compound	case	functional	remark	result
HF adsorbed on Al-terminated γ-TiAl(110) precovered with 21.2 F per nm²	1.37 nm² cell	rev-vdW-DF2	this method missed its lab check on clean surfaces; the surface itself rearranges; an adsorbed state may be short-lived; the layer has a lower arrangement that the search missed; may include a further rebuilding of the surface; the layer is metastable	adsorption energy E_ads (negative = bound) -0.51 eV
InMe3 adsorbed on GaAs(100)-(2×2), ending in As-S pairs	molecular adsorption, coverage 0.78 nm⁻²	RPBE-D3//r2SCAN+rVV10	not checked against measurements; at best metastable, as a reacted form is lower in r2SCAN+rVV10	adsorption energy (negative if bound) -0.78 eV
XeF₂ adsorption on clean Ia-3 Y₂O₃(111)	molecular adsorption, coverage 0.52 nm⁻²	rev-vdW-DF2//r2SCAN+rVV10	not checked against measurements; at best metastable, as a reacted form is lower in r2SCAN+rVV10	adsorption energy (negative if bound) -0.40 eV
W(NtBu)2(NMe2)2 adsorbed on hydroxylated rutile SnO2(110), with 4.7 terminal OH and 4.7 bridging OH per nm²	molecular adsorption, coverage 0.58 nm⁻²	r2SCAN+rVV10	not checked against measurements; the gap nearly closes, so it's sensitive to the cell and method; depends on the slab's thickness; at best metastable, as a reacted form is lower in r2SCAN+rVV10	adsorption energy (negative if bound) -0.97 eV
MoO2Br2 adsorbed on Mo(321) precovered with 7.2 CO per nm²	1.11 nm² cell	RPBE//rev-vdW-DF2	the same calculation in rev-vdW-DF2 missed its lab check on clean surfaces; the layer rearranges into a higher form than its reference, and a lower one may exist; it may split as it lands	adsorption energy E_ads (negative = bound) -2.45 eV
AsH₃ on an otherwise clean Al(111) surface	molecular adsorption, coverage 0.91 nm⁻²	r2SCAN+rVV10	this method missed its lab check	adsorption energy (negative if bound) -0.31 eV
CO-precovered (11.2 nm⁻²), Al-terminated RuAl(100) with adsorbed Al(CH₃)₃	cell cross-section 1.07 nm^2	RPBE//rev-vdW-DF2	the same calculation in rev-vdW-DF2 missed its lab check on clean surfaces; it may split as it lands	adsorption energy E_ads (negative = bound) 0.13 eV
SiH2F2 adsorbed on Si-terminated HfSi(210) (axes b < c < a)	-	r2SCAN+rVV10//rev-vdW-DF2	the same calculation in rev-vdW-DF2 missed its lab check; some starts fell apart, so it may be short-lived	adsorption energy E_ads (negative = bound) -1.51 eV; E_form (ref. HF(g), SiH₄(g), H₂(g)) -4.12 eV
GaCl₃(ads) on bare monoclinic-phase ZrO₂(-111)	molecular adsorption, coverage 0.75 nm⁻²	ωB97M-V//r2SCAN+rVV10	not checked against measurements; counts from the monomer, though the vapour can be largely dimers	adsorption energy (negative if bound) -3.07 eV
NH₃ adsorbed on the Rh(211) surface with 1.7 preadsorbed Cp ligands per nm²	cell cross-section 1.78 nm^2	optB88-vdW//rev-vdW-DF2	the same calculation in rev-vdW-DF2 missed its lab check on clean surfaces; the search may have missed a lower arrangement of the layer	adsorption energy E_ads (negative = bound) -1.01 eV
SiH3CH3 adsorbed on Si-terminated tetragonal MoSi2(112) precovered with 16.9 F per nm²	1.24 nm² cell	RPBE//rev-vdW-DF2	the same calculation in rev-vdW-DF2 missed its lab check on clean surfaces; the surface itself rearranges; the layer has a lower arrangement that the search missed; may include a further rebuilding of the surface	adsorption energy E_ads (negative = bound) 0.10 eV; adsorption energy difference from the bare surface (positive if weaker) -0.04 eV
Pt(MeCp)Me3 adsorbed on bare hexagonal La2O3(0001)	molecular adsorption, coverage 0.83 nm⁻²	rev-vdW-DF2//r2SCAN+rVV10	not checked against measurements	adsorption energy (negative if bound) -0.63 eV